Computed values

With HSEsol, we obtain for a (110)-oriented film of CaCuBi (approximately 9 Å thick, with Mg on the outermost Ca sites) an electron affinity of 3.94 eV.